DFT results

crystal & system & method & result \\
\hline
gas-phase ligand-exchange reaction TiBr$_{4}$ + TiCl$_{4}$ → TiBr$_{3}$Cl + TiBrCl$_{3}$ & - & ωB97X-D3(BJ) & Ti-Br distance (reacting bond in the first reactant) 2.30 Å; Ti-Br Mayer bond order (reacting bond in the first reactant) 1.24; Hirshfeld charge on the Ti in the first reactant 0.30 e; Ti-Cl distance (reacting bond in the second reactant) 2.16 Å; Ti-Cl Mayer bond order (reacting bond in the second reactant) 1.20; Hirshfeld charge on the Ti in the second reactant 0.42 e \\
transition structure for formation of BBr$_{2}$Cl and TiBrCl$_{3}$ via gas-phase ligand exchange of BBr$_{3}$ with TiCl$_{4}$ & 2-step reaction in the singlet state, step 2 & ωB97X-D3(BJ) & Ti-Br distance (bond that the reaction forms) 2.43 Å; Ti-Br Mayer bond order (bond that the reaction forms) 0.90 \\
TiHBr$_{3}$ + H$_{2}$ → TiH$_{2}$Br$_{2}$ + HBr (gas-phase protonolysis) & - & ωB97X-D3(BJ) & Ti-Br distance (reacting bond in the first reactant) 2.30 Å; Ti-Br Mayer bond order (reacting bond in the first reactant) 1.20; Hirshfeld charge on the Ti in the first reactant 0.34 e; H-H distance (reacting bond in the second reactant) 0.76 Å; H-H Mayer bond order (reacting bond in the second reactant) 1.00 \\
saddle point for the gas-phase Ti(CH$_{3}$O)$_{2}$Br$_{2}$ + CH$_{3}$OH → Ti(CH$_{3}$O)$_{3}$Br + HBr protonolysis reaction & singlet reaction channel & ωB97X-D3(BJ) & Ti-Br distance (breaking bond) 3.54 Å; Ti-Br Mayer bond order (breaking bond) 0.15; H-O distance (breaking bond) 1.23 Å; H-O Mayer bond order (breaking bond) 0.39; Ti-O distance (forming bond) 1.91 Å; Ti-O Mayer bond order (forming bond) 0.69 \\